K2LiAlH6 in R-3m, electrons by HSE06+SOC => thermopower S with 1e+18 carriers/cm³ at 900 K -533 uV/K, thermopower S with 1e+19 carriers/cm³ at 900 K -336 uV/K, thermopower S with 1e+20 carriers/cm³ at 900 K -154 uV/K
BiSbS3 in Pnma, holes by HSE06+SOC => thermopower S with 1e+18 carriers/cm³ at 900 K 754 uV/K, thermopower S with 1e+19 carriers/cm³ at 900 K 569 uV/K, thermopower S with 1e+20 carriers/cm³ at 900 K 371 uV/K, thermopower S with 1e+21 carriers/cm³ at 900 K 180 uV/K
CuI in P-3m1, holes by HSE06+SOC => thermopower S with 1e+18 carriers/cm³ at 900 K 636 uV/K, thermopower S with 1e+19 carriers/cm³ at 900 K 438 uV/K, thermopower S with 1e+20 carriers/cm³ at 900 K 252 uV/K, thermopower S with 1e+21 carriers/cm³ at 900 K 119 uV/K
magnesium dititanate in C2/c, hole transport by HSE06+SOC => thermopower S with 1e+18 carriers/cm³ at 900 K 832 uV/K, thermopower S with 1e+19 carriers/cm³ at 900 K 634 uV/K, thermopower S with 1e+20 carriers/cm³ at 900 K 436 uV/K, thermopower S with 1e+21 carriers/cm³ at 900 K 240 uV/K